Calculated properties

free-standing (101) slab of tetragonal (P42/nmc) Hf0.5Zr0.5O2 with 6 cation layers, orientation referred to a 3.6 × 3.6 × 5.2 Å cell, alternate Hf and Zr planes, clean slab, 2 Sc replacing Hf and 1 O vacancy per 45 Å² lateral cell, dopants at the surface cation layer by r2SCAN on r2SCAN+rVV10 geometries (remark: not checked against measurements; the doped film is only metastable) -> scandium dissolution energy (bixbyite Sc2O3 in, monoclinic HfO2 out) -0.163 eV per Sc, change in the vacuum level difference across the slab relative to the undoped slab (surface closer to the dopants minus surface farther away) -0.22 eV